Computed values

| Crystal | System | Theory | Pair binding energy for Cu_Ga⁻¹ + Te_As⁺¹ ⇌ (Cu_Ga-Te_As)⁰ (positive means attraction) [eV] | Pair binding energy for Cu_Ga⁻² + Te_As⁺¹ ⇌ (Cu_Ga-Te_As)⁻¹ (positive means attraction) [eV] |
|---|---|---|---|---|
| gallium arsenide (GaAs) | Te–Cu defect pair (Te_As–Cu_Ga) | r2SCAN | 0.60 | 0.84 |